DFT results

Pmn21 Ag3PS4(100) on R-3m NaYS2(0001) by r2SCAN+rVV10 -> interfacial work of separation 0.756 J/m^2, minimum interfacial distance 2.49 Å, interface dipole potential step ΔV 2.83 eV